DFT results

amorphous SiO2 surface at a coverage of 4.1 Si-CH3 groups per nm², surface Si atom (bonded to 3 O, and to O of the adsorbate; 2.1 Å below the adsorbate-free surface's top heavy atom) beside reacted CO2 (turned into C2H3O2 (with CH3 from the slab, on Si)), at a coverage of 0.69/nm²
functional: PBEsol ΔSCF on r2SCAN+rVV10 geometries
remark: its lab check passed, but had no case like this; one small patch, and a learned potential made the glass; other products may be lower
silicon 2p3/2 ionisation energy referred to the adsorbate-free surface's vacuum level after calibration against a single measured line: 107.67 eV
EB(Si 2p3/2) − EB(substrate Si 2p3/2): -0.17 eV

amorphous InGaZnO4, Zn atom (bonded to 4 O; 2.46 Å from the defect) at an O vacancy holding two H (charge +2; as one H on metal and a hydroxyl; the missing O was bonded to 2 In, 1 Ga and 1 Zn; nearest metals Ga at 2.0 Å, In at 2.2 Å, Zn at 2.5 Å, In at 2.5 Å and Zn at 3.2 Å)
functional: LAK on r2SCAN geometries
remark: such values missed their lab check; a learned potential made the glass
zinc-67 quadrupolar coupling C_Q: -22.1 MHz

a free-standing (101) film of 3 cation layers cut from tetragonal (P42/nmc) HfO2, indexed on a 3.6 × 3.6 × 5.2 Å cell, with 4 H2O taken up on each face per 45 Å² cell
functional: r2SCAN+rVV10
remark: not checked against measurements; it may have no barrier to the lower form; sensitive to the arrangement of H; only metastable; the k-mesh can miss a band edge
VBM depth below the mean vacuum level of the two faces: 5.82 eV
electron affinity averaged over both surfaces: 1.04 eV
theoretical band gap (counting any surface states): 4.78 eV

antipolar orthorhombic (Pbca) ZrO2 co-doped with 6.25 cat.% Ga and 6.25 cat.% Nb, fully relaxed, single Zr28Ga2Nb2O64 SQS
functional: r2SCAN+rVV10
unit-cell volume per cation site: 33.13 Å³

clean Ru(0001) surface, surface Ru atom (bonded to H and 9 Ru; level with the adsorbate-free surface's top heavy atom; one of 2 alike) beside the adsorbed product of the step OMe* → H2C=O* + H* (earlier: OMe is adsorbed alone), at a coverage of 0.99/nm²
functional: r2SCAN on r2SCAN+rVV10 geometries
remark: the product may have lower forms
ground-state Bader charge of Ru: 0.02 e
q_Bader(Ru) with the core hole (hole charge included): -0.27 e

theta-aluminum oxide (space group C2/m), substitutional hafnium impurity at the aluminum site, lowest-energy configuration for each charge state
functional: DFT-r2SCAN
remark: the supercell may bias an open shell's anisotropy; not checked against measurements
algebraically smallest eigenvalue of Pij, the elastic dipole tensor, in the 0 charge state (positive if the crystal expands): 10.0 eV
median of the three elastic dipole tensor eigenvalues for the defect with charge 0 (positive when the crystal tends to expand): 15.3 eV
highest principal component of the elastic dipole tensor, P_max (charge state 0, positive for expansion of the host): 18.7 eV

clean Mo(110) surface, reaction [C6H17N2Si]* + MoO2(acac)2 → acac* + [C6H17N2Si]MoO2(acac)* (MoO2(acac)2 = bis(acetylacetonato)dioxomolybdenum) at a full inhibitor layer of bis(dimethylamino)dimethylsilane (bound by SiMe2(NMe2)2 → SiC6H17N2* + ½ H2; 2.0 per nm²), slab cell with a surface area of 1.54 nm²
functional: optB88-vdW//r2SCAN+rVV10
remark: not checked against measurements; from a constrained structure, not a true saddle
transition-state level, with the zero of energy at the separated reactants: 2.60 eV

mono-H-terminated Si(100)-(2×1) (one H bonded to each dimer atom), etch step H2O2(g) → H2O (near the surface, with no covalent bond to it) + O (on its neighbour Si and a further Si), with the surface's Si-Si parted (the first reaction of H2O2 near the Si-Si back bond of (*Si)2(*SiH)SiH), A = 1.18 nm² per surface cell
functional: transition-state theory on HSE06-D3(BJ)//r2SCAN+rVV10 with a CCSD(T) cluster correction
remark: r2SCAN+rVV10 missed its lab check on barriers; another bond may react more easily
log10 of the rate per empty site in s⁻¹ for gas-phase reactant at 1 Torr crossing the barrier at 25 °C: -12.5
log10 of the rate per empty site in s⁻¹ for gas-phase reactant at 1 Torr crossing the barrier at 250 °C: -6.3
log10 of the rate per empty site in s⁻¹ for gas-phase reactant at 1 Torr crossing the barrier at 600 °C: -2.7
log10(k/s⁻¹) from the adsorbed state at 25 °C: -6.1
log10(k/s⁻¹) from the adsorbed state at 250 °C: 1.6